Computed values

## bare Ru(0001) surface, band of the symmetric stretch of H bonded to B and Ru (the higher in wavenumber of 2 such; one mode per cell) at the reacting site after the step BH3 → BH2* + H*, A_cell = 1.0 nm²
DFT (PBEsol) results
remark: such values missed their lab check in r2SCAN+rVV10; the product may have lower forms
harm. freq.: 1848 cm^-1

## bilayer of ZrSSe (Se-Zr-S from the bottom) on ZrS2 in AbC AcB stacking, site order bottom to top, uppercase = anion, coherently strained layers
HSE06-D3(BJ) on r2SCAN+rVV10 geometries results
remark: not checked against measurements
dipole potential step (upper vacuum relative to lower vacuum): 76.4 mV

## one additional Ir atom in a low-density amorphous SiO2 network, Fermi level at the middle of the band gap
DD-PBE0 on r2SCAN geometries results
remark: not checked against measurements; the glass is a bond-switching model
most stable charge state: 0.00 e

## beta-Si3N4, P-on-N substitution, N(6h), q = +1, 1 unpaired electron(s)
PBEsol (partly with r2SCAN force constants) + T-matrix results
remark: not checked against measurements; the defect's scattering is probably a little low; a charged defect's resonance can depend on the cell's size; leaves out scattering by the defect's spin or reorientation; this method makes the pure crystal's conductivity far too high; rough, as an atom is too loosely held to be harmonic
lowest-lying phonon scattering resonance frequency, phase-shift derived, sharp or broad: 2.3 THz